Computed values

Al4Cu11Ag (space group P-4m2), +1% biaxial strain parallel to (001) / EAM (force field) (remark: doubtful: it relaxed to a cell whose proportions differ from the given one's by over 8%) / atomic volume 13.7 Å^3/atom
Ni2TbSb2 (space group P4/nmm) / GGA-PBE / atomic volume 19.5 Å^3/atom
NbBiCs4Cl12 (space group R-3m) / WC / atomic volume 29.7 Å^3/atom
In2Sc4SbAs (space group P4/mmm) / revPBE / atomic volume 23.0 Å^3/atom
Zr2SiGeO8 (space group Pmmm), -1% biaxial strain in the (010) plane / rigid-ion Morse (force field) / atomic volume 10.8 Å^3/atom
TaZrCaKO6 (space group F-43m) / SevenNet-l3i5 (machine-learned potential) / atomic volume 13.8 Å^3/atom
Nb3W3Al2 (space group Pmm2) / LDA / atomic volume 15.8 Å^3/atom
NaOs2O6 (space group Fd-3m) / PET-OMAD-S (machine-learned potential) / atomic volume 14.2 Å^3/atom
Ni3CoFe2Mn2 (space group P4mm), +1.5% biaxial strain parallel to (001) / GGA-PBEsol / atomic volume 10.6 Å^3/atom
BaMg2P2 (space group P-3m1) / AM05 / atomic volume 25.0 Å^3/atom
PbSnPF (space group Amm2) / LDA / atomic volume 21.2 Å^3/atom
NbTi2Ge6 (space group C222) / LDA / atomic volume 15.4 Å^3/atom